Computed values

Cu14ZnIn [P4/mmm], neutral Cu vacancy (site 1 of 5), 32-atom cell, from the pure elements by HSE06 (remark: doubtful: it includes the strain energy of another functional's geometry) → formation energy 1.06 eV
trigonal ordered AlAs0.5Sb0.5 [P3m1, no. 156], neutral Sb-site vacancy (site 1 of 2), 32 atoms per supercell, pure elements as reference by HSE06 (remark: doubtful: it includes the strain energy of another functional's geometry) → formation energy 3.71 eV
tetragonal MnFe9CoPt intermetallic [P4mm, no. 99], neutral Fe-site vacancy (site 1 of 6), 24 atoms per supercell, pure elements as reference by PET-OMat-S (machine-learned potential) → formation energy 1.69 eV
rhombohedral Zr6RuIn intermetallic [R-3, no. 148], neutral interstitial In, 32 atoms per supercell, pure elements as reference by PET-OMat-S (machine-learned potential) → formation energy 1.48 eV
rhombohedral Y2Rh3Au intermetallic [R-3m, no. 166], neutral Y-on-Au antisite defect, 24 atoms per supercell, pure elements as reference by r²SCAN+SOC → formation energy 1.31 eV
tetragonal ScPdAuAg intermetallic [I-4m2, no. 119], neutral Sc-on-Au antisite defect, 32 atoms per supercell, pure elements as reference by r²SCAN → formation energy 0.76 eV
trigonal Sc3ZrSn2N2 (scandium zirconium tin nitride) [P3m1, no. 156], neutral Sn-site vacancy (next to 3 Sc, 6 Sn and 3 Zr), 32 atoms per supercell, pure elements as reference by r²SCAN → formation energy 2.18 eV
CdZnI4 [P-4m2], neutral Zn vacancy, 24-atom cell, from the pure elements by rVV10 → formation energy 2.95 eV
rhombohedral NbW2Mo3Co7 intermetallic [R3m, no. 160], neutral Co-on-Nb antisite defect, 52 atoms per supercell, pure elements as reference by PBEsol → formation energy 0.81 eV
Pt2Pd7 [P-62m], neutral Pt-on-Pd antisite (11-fold site), 27-atom cell, Pd-rich by r²SCAN+SOC (remark: doubtful: it includes the strain energy of another functional's geometry) → formation energy -0.27 eV
tetragonal NbWMo2 intermetallic [P4/mmm, no. 123], neutral Nb-site vacancy, 32 atoms per supercell, pure elements as reference by r²SCAN+SOC → formation energy 4.69 eV
Ca2Pt2Ge [Fdd2], neutral Pt vacancy, 30-atom cell, from the pure elements by PET-OMAD-S (machine-learned potential) → formation energy 1.99 eV
rhombohedral LaSAt [R-3m, no. 166], neutral interstitial La, 24 atoms per supercell, pure elements as reference by r²SCAN+D3(BJ) → formation energy 1.01 eV
trigonal Hf4Ti2CN5 [P3m1, no. 156], neutral C-site vacancy, 48 atoms per supercell, pure elements as reference by PBEsol → formation energy 1.86 eV
ScHf4N5 [R-3m], neutral N vacancy (site 3 of 3), 30-atom cell, from the pure elements by HSE06 (remark: doubtful: it includes the strain energy of another functional's geometry) → formation energy 3.92 eV
monoclinic ordered In0.875Ga0.125P0.875Sb0.125 [Cm, no. 8], neutral interstitial P, 32 atoms per supercell, pure elements as reference by HSE06 (remark: doubtful: it includes the strain energy of another functional's geometry) → formation energy 2.69 eV
tetragonal Ag15In4Sb (silver indium antimonide) [P4/mmm, no. 123], neutral Ag-site vacancy (site 4 of 6), 40 atoms per supercell, pure elements as reference by WC (remark: doubtful: it includes the strain energy of another functional's geometry) → formation energy 1.00 eV
monoclinic ordered Cd0.75Zn0.25Se0.5Te0.5 [Pm, no. 6], neutral Cd-site vacancy (site 3 of 3), 32 atoms per supercell, pure elements as reference by r²SCAN+D3(BJ)-ATM (remark: doubtful: it includes the strain energy of another functional's geometry) → formation energy 3.01 eV
InGa3As2Sb2 [Pmm2], neutral In interstitial, 32-atom cell, from the pure elements by r²SCAN → formation energy 2.74 eV
monoclinic TaMoCuAl8 intermetallic [Cm, no. 8], neutral Cu-on-Al antisite defect (next to 8 Al, 1 Mo and 3 Ta), 33 atoms per supercell, pure elements as reference by PBEsol → formation energy 0.46 eV
ZrPdSb [Pnma], neutral Pd-on-Zr antisite, 24-atom cell, from the pure elements by HSE06 (remark: doubtful: it includes the strain energy of another functional's geometry) → formation energy 1.02 eV
cubic Fe15Si (iron silicide) [Pm-3m, no. 221], neutral Fe-site vacancy (site 1 of 4), in the iron-rich limit, using a cell of 32 atoms by PET-OMat-S (machine-learned potential) → formation energy 2.17 eV
monoclinic ordered Sn0.5Si2Ge1.5C [Cm, no. 8], neutral C-on-Si antisite defect (next to 1 C), 30 atoms per supercell, pure elements as reference by PBEsol → formation energy 1.57 eV
tetragonal La2Pd4NiSb3 (lanthanum palladium nickel antimonide) [P-4m2, no. 115], neutral La-site vacancy, 30 atoms per supercell, pure elements as reference by HSE06 (remark: doubtful: it includes the strain energy of another functional's geometry) → formation energy 4.84 eV